Task: estimate the HSE06 ΔSCF result for a Si atom (bonded to 3 Si at 2.35 to 2.42 Å; 2.0 Å from the defect's centre; 3.9 Å into the Si from the interface) at a Si vacancy (charge 0; 4.8 Å into the Si from the interface) in a stack of model 3 of the SiO2/Si(001) interface (remark: atoms' shifts narrowly missed their lab check; one small model of the interface; the frozen core made Si's shifts 12% too large in test molecules).
Answer: core-level Si 2p binding-energy shift (relative to the mean line inside the Si without the defect) 0.30 eV

Task: estimate the r²SCAN ΔSCF result for N on Si's site next to N on Si's site in diamond cubic Si in Fd-3m (charge 0, atom: Si with 1 N at 1.83 Å and 3 Si at 2.36 to 2.42 Å, 1.8 Å from the defect) (remark: such values missed their lab check; one k-point can split like atoms by about 0.3 eV; the frozen core may make Si's shifts 10 to 20% too large; r2SCAN's shift here is over 25% off that measured for like bonds).
Answer: core-level Si 2p binding-energy shift (relative to the perfect crystal) 0.91 eV, initial-state part of the Si 2p shift (relative to the perfect crystal) 0.81 eV and final-state (screening) part of the Si 2p shift (relative to the perfect crystal) 0.10 eV

Q: What does PBEsol ΔSCF on HSE06 geometries give for the mean line of the regular Si atoms inside the amorphous SiO2 in a stack of 4H-SiC slab with SiO2-covered polar surfaces (remark: one small model of the interface; the frozen core made Si's shifts 12% too large in test molecules; includes this model's interface dipole)?
A: The core-level Si 2p binding-energy shift (relative to the mean line inside the 4H-SiC) is 2.38 eV.